Formula; Symmetry; Case; Theory; WF [eV]
(10-10)-oriented LuAgPb surface; No. 189; half a layer of Ag termination above LuAgPb; r2SCAN meta-GGA; 4.04
(0001)-oriented Sr4Mn3Ge3O15 surface; No. 176; Mn3O6 termination above Sr4Ge3O9; r2SCAN meta-GGA; 5.37
(100)-oriented RuIrO4 surface; No. 65; O termination above RuIrO2; r2SCAN meta-GGA; 5.68
Sc3Hf2Si4; P41212; (001) surface, ending in Sc over Sc and Si; r2SCAN meta-GGA; 3.16
(100)-oriented Nb3Al2C surface; No. 213; Nb termination above Al; r2SCAN meta-GGA; 3.90
(100)-oriented Mn2VGe surface; No. 225; VGe termination above 2 Mn; r2SCAN meta-GGA; 3.85
(103)-oriented Mg5Zn surface; No. 123; Mg termination above Mg and MgZn; r2SCAN meta-GGA; 3.86
MnSn; P6/mmm; (10-11) surface, ending in 2 Mn over Sn; r2SCAN meta-GGA; 3.79
(001)-oriented CoPd3 surface; No. 123; Pd termination above Pd and Co; r2SCAN meta-GGA; 5.13
(100)-oriented Ca2MnPt3Ge4 surface; No. 115; CaPt2Ge2 termination above CaMnPtGe2; r2SCAN meta-GGA; 4.07
(001)-oriented SmIrSb surface; No. 62; IrSb termination above Sm; r2SCAN meta-GGA; 4.32
(021)-oriented Cu3VTe2Se2 surface; No. 35; 3 Cu termination above Se; r2SCAN meta-GGA; 5.60
(10-11)-oriented Ni3Sn-type La3Al surface; No. 194; 2 La termination above La; r2SCAN meta-GGA; 2.71
(100)-oriented Sc5SiS4 surface; No. 87; ScS termination above ScSi; r2SCAN meta-GGA; 3.24
(100)-oriented marcasite-type NiSe2 surface; No. 58; half a layer of Ni termination above Se; r2SCAN meta-GGA; 5.04
(130)-oriented ordered TiGe1.5Si0.5 surface; No. 20; Ti2Ge3Si termination above Ti2Ge3Si; r2SCAN meta-GGA; 4.22